DFT results

(010) ordered Ga₀.₇₅Al₀.₂₅P₀.₅As₀.₅ surface [Cm], 5.9 Å slab
functional: DFT (PBEsol)
mean distance to the closest neighbouring atom: 2.369 Å
separation of the film's two opposite outermost atomic planes: 4.519 Å
shortest interatomic distance d_min: 2.323 Å